{"compound": "Tb-doped polar orthorhombic Hf0.5Zr0.5O2 (Pca2₁) with Tb on 12.5% of cation sites and charge-compensating vacancies on 3.12% of O sites", "system": "unstressed, disorder represented by a single Hf14Zr14Tb4O62 quasirandom cell", "method": "DFT (PBEsol)", "remark": "not checked against measurements", "one third of the trace of the optical dielectric tensor": 5.16}
{"compound": "monoclinic (P21/c) HfO2 with Sc on 6.25% of the cation sites and F on 3.12% of the anion sites", "system": "stress-free, one quasi-random Hf30Sc2O62F2 cell", "method": "r2SCAN+rVV10", "remark": "not checked against measurements", "one third of the trace of the optical dielectric tensor": 4.51}
{"compound": "tetragonal (P42/nmc) ZrO2 with La on 6.25% of the cation sites and compensating vacancies on 1.56% of the O sites, with the dopants filling adjacent cation planes in turn, normal to the polar phase's c axis", "system": "stress-free, Zr30La2O63 cell", "method": "DFT-LDA", "remark": "not checked against measurements", "one third of the trace of the optical dielectric tensor": 5.55}
{"compound": "polar orthorhombic (Pca21) ZrO2 with Ca on 3.12% of the cation sites and Ta on 6.25% of the cation sites", "system": "stress-free, one quasi-random Zr29Ta2CaO64 cell", "method": "r2SCAN+rVV10", "remark": "not checked against measurements", "one third of the trace of the optical dielectric tensor": 5.06}
{"compound": "La–Si co-doped polar o-phase Hf0.5Zr0.5O2 (Pca2_1) with La on 12.5% and Si on 6.25% of cation sites, compensated by vacancies on 3.12% of O sites", "system": "unstressed, disorder represented by a single Hf13Zr13La4Si2O62 quasirandom cell", "method": "r2SCAN+rVV10", "remark": "not checked against measurements", "one third of the trace of the optical dielectric tensor": 4.64}
{"compound": "m-phase HfO2 (P21/c) containing indium at 6.25% and tantalum at 6.25% of all cations", "system": "unstressed, disorder represented by a single Hf28In2Ta2O64 quasirandom cell", "method": "HSE06 hybrid DFT", "remark": "not checked against measurements", "one third of the trace of the optical dielectric tensor": 4.31}
{"compound": "monoclinic (P21/c) ZrO2 with Mg on 6.25% of the cation sites and compensating vacancies on 3.12% of the O sites", "system": "stress-free, one quasi-random Zr30Mg2O62 cell", "method": "DFT-LDA", "remark": "not checked against measurements", "one third of the trace of the optical dielectric tensor": 5.12}
{"compound": "Sm-doped polar orthorhombic ZrO2 (Pca2₁) with Sm on 18.8% of cation sites and charge-compensating vacancies on 4.69% of O sites", "system": "unstressed, disorder represented by a single Zr26Sm6O61 quasirandom cell", "method": "r2SCAN meta-GGA", "remark": "not checked against measurements; the polar phase is strongly distorted", "one third of the trace of the optical dielectric tensor": 4.83}
{"compound": "Y- and Ta-codoped o-ZrO2 (Pca2₁), Y at 3.12% and Ta at 3.12% of the cation sublattice", "system": "unstressed, disorder represented by a single Zr30YTaO64 quasirandom cell", "method": "HSE06 hybrid DFT", "remark": "not checked against measurements", "one third of the trace of the optical dielectric tensor": 4.68}
{"compound": "Cd-doped polar orthorhombic Hf0.5Zr0.5O2 (Pca2₁) with Cd on 6.25% of cation sites and charge-compensating vacancies on 3.12% of O sites", "system": "unstressed, disorder represented by a single Hf15Zr15Cd2O62 quasirandom cell", "method": "DFT (PBEsol)", "remark": "not checked against measurements", "one third of the trace of the optical dielectric tensor": 5.28}
{"compound": "Mg-doped tetragonal (P42/nmc) Hf0.5Zr0.5O2 with Mg on 3.12% of cation sites and compensating vacancies on 1.56% of O sites", "system": "Zr16Hf15MgO63 SQS supercell, one configuration, matched to the polar phase's (001) plane at -1% biaxial strain, own lowest-energy orientation", "method": "DFT-LDA", "remark": "not checked against measurements", "one third of the trace of the optical dielectric tensor": 5.32}
{"compound": "monoclinic (P21/c) Hf0.5Zr0.5O2 with Gd on 6.25% of the cation sites and Ta on 6.25% of the cation sites", "system": "stress-free, one quasi-random Hf14Zr14Gd2Ta2O64 cell", "method": "DFT (PBEsol)", "remark": "not checked against measurements", "one third of the trace of the optical dielectric tensor": 5.16}